DFT results

| crystal | case | method | remark | result | experiment |
|---|---|---|---|---|---|
| Ir on top of ZnS(110) | - | r2SCAN with HSE06 band edges | this method failed a lab check: a barrier's change between two contacts on one III–V crystal; this method failed a lab check: a barrier's change between two nitrides or other such compounds on Si or Ge | electron barrier 1.29 eV; hole barrier 2.07 eV | - |
| HfSn on top of AlGaN2(10-10) | - | r2SCAN with HSE06 band edges | this method failed its lab check | electron barrier 1.51 eV; hole barrier 2.68 eV | - |
| RuAl(110) [Pm-3m] on TiO2(110) [P42/mnm] | - | r2SCAN+rVV10 with HSE06 band edges | this method failed a lab check: a barrier's change between two metals on one substrate | electron barrier 0.53 eV; hole barrier 2.84 eV | - |
| Fddd TiGe2(111) on P63/mmc MoTe2(0001) | - | r2SCAN+rVV10 with HSE06 band edges | this method failed a lab check: a barrier's change between two metals on one substrate | electron barrier 0.48 eV; hole barrier 0.73 eV | - |
| tin impurity on the Si site at the C49 TiSi2(131)/Si(111) interface | impurity sheet density 1.3×10¹⁴ cm⁻² | r2SCAN | a nearly equal site gives another shift; an idealized interface; this method failed its lab check | electron barrier 0.52 eV; hole barrier 0.26 eV | - |
| Pnma PdGe(011) on Immm Sr2PdO3(001) | - | r2SCAN+rVV10 with HSE06 band edges | this method failed a lab check: a barrier's change between two metals on one substrate | electron barrier 0.46 eV; hole barrier 1.57 eV | - |
| Cu on GaP(001) | - | r2SCAN with HSE06 band edges | this method failed a lab check: a barrier's change between two contacts on one III–V crystal; this method failed a lab check: a barrier's change between two nitrides or other such compounds on Si or Ge | electron barrier 1.19 eV; hole barrier 1.04 eV | Cu on GaP: Schottky barrier for electrons = 1.2 eV (300 K, n-type) |
| Mo3Ge on top of c-BN(001) | - | r2SCAN with HSE06 band edges | this method failed its lab check | electron barrier 3.52 eV; hole barrier 2.26 eV | - |
| PtAl2 on top of Ge(001) | - | r2SCAN with HSE06 band edges | this method failed its lab check | electron barrier 0.63 eV; hole barrier 0.02 eV | - |
| Fe3Si on top of Si(111), with Ti segregated at the interface | - | r2SCAN with HSE06 band edges | this method failed its lab check | electron barrier 0.48 eV; hole barrier 0.64 eV | - |
| Cr(111) [Im-3m] on Ag2BaSnSe4(010) [I222] | - | r2SCAN+rVV10 with HSE06 band edges | this method failed a lab check: a barrier's change between two metals on one substrate | electron barrier 0.13 eV; hole barrier 0.74 eV | - |
| Ti5Si3 on top of Si(111), with W segregated at the interface | - | r2SCAN with HSE06 band edges | this method failed its lab check | electron barrier 0.36 eV; hole barrier 0.76 eV | - |
| NiSi2(111) [Fm-3m] on MgV2O6(001) [C2/m] | - | r2SCAN+rVV10 with HSE06 band edges | this method failed a lab check: a barrier's change between two metals on one substrate | electron barrier 0.51 eV; hole barrier 3.47 eV | - |
| VN(100) [Fm-3m] on In4Se3(010) [Pnnm] | - | r2SCAN+rVV10 with HSE06 band edges | this method failed a lab check: a barrier's change between two metals on one substrate | electron barrier 0.17 eV; hole barrier 0.45 eV | - |
| Pd(100) [Fm-3m] on AgLaOS(102) [P4/nmm] | - | r2SCAN+rVV10 with HSE06 band edges | this method failed a lab check: a barrier's change between two metals on one substrate | electron barrier 1.27 eV; hole barrier 1.12 eV | - |
| Ir(001)/AlN(11−20) interface | - | r2SCAN+rVV10 with HSE06 band edges | - | electron barrier 3.32 eV | - |
| IrGe on GaSb(001) | - | r2SCAN with HSE06 band edges | this method failed a lab check: a barrier's change between two contacts on one III–V crystal; this method failed a lab check: a barrier's change between two nitrides or other such compounds on Si or Ge | electron barrier 0.49 eV; hole barrier 0.04 eV | - |
| NiSb2(010) [Pnnm] on AlGaN2(010) [Pmc21] [wurtzite (10-10)] | - | r2SCAN+rVV10 with HSE06 band edges | this method failed a lab check: a barrier's change between two metals on one substrate | electron barrier 2.03 eV; hole barrier 2.36 eV | - |
| TiB on top of SiGe(110) | - | r2SCAN with HSE06 band edges | this method failed its lab check | electron barrier 0.64 eV; hole barrier 0.39 eV | - |
| ZrPt3 on Ga2AsSb(001) | - | r2SCAN with HSE06 band edges | this method failed its lab check | electron barrier 0.20 eV; hole barrier 0.21 eV | - |
| Hf2Ni on top of ZnO(0001) | - | r2SCAN with HSE06 band edges | this method failed its lab check | electron barrier -0.14 eV; hole barrier 2.64 eV | - |
| Ni2In3 on GaN(000-1) | - | r2SCAN with HSE06 band edges | this method failed its lab check | electron barrier 1.56 eV; hole barrier 1.59 eV | - |
| Tb(0001) [P63/mmc] on Zr3N4(100) [Pnma] | - | r2SCAN+rVV10 with HSE06 band edges | this method failed a lab check: a barrier's change between two metals on one substrate; 4f levels left out | electron barrier 0.09 eV; hole barrier 1.87 eV | - |
| Cr(110)/Ta3N5(110) interface | - | r2SCAN+rVV10 with HSE06 band edges | - | electron barrier 0.19 eV | - |
| Pm-3m LaZn(100) on F-43m GaAs(100) | - | r2SCAN+rVV10 with HSE06 band edges | this method failed a lab check: a barrier's change between two metals on one substrate | electron barrier 0.61 eV; hole barrier 0.70 eV | - |
| PtSi on top of GaAs(001) | - | r2SCAN with HSE06 band edges | this method failed a lab check: a barrier's change between two contacts on one III–V crystal; this method failed a lab check: a barrier's change between two nitrides or other such compounds on Si or Ge | electron barrier 0.71 eV; hole barrier 0.52 eV | - |
| Sc3Si5(11-20)/Si(001) contact | - | r2SCAN | an idealized interface; this method failed its lab check | electron barrier 0.06 eV; hole barrier 0.71 eV | - |
| CuZn on H-terminated diamond(001) | - | r2SCAN with HSE06 band edges | this method failed its lab check | electron barrier 4.91 eV; hole barrier 0.39 eV | - |
| PdSn3 on top of Ga2AsSb(001) | - | r2SCAN with HSE06 band edges | this method failed its lab check | electron barrier 0.20 eV; hole barrier 0.21 eV | - |
| MgEr on Si(111) | - | r2SCAN with HSE06 band edges | this method failed its lab check; 4f levels left out | electron barrier 0.24 eV; hole barrier 0.87 eV | - |
| Si channel with a Hf0.6Sc0.4O1.8 dielectric | - | r2SCAN with hybrid band edges | a learned potential made the glass; this method failed its lab check | electron barrier 1.491 eV; hole barrier 3.466 eV | - |
| LaCu2 on Si(110) | - | r2SCAN with HSE06 band edges | this method failed its lab check | electron barrier 0.47 eV; hole barrier 0.65 eV | - |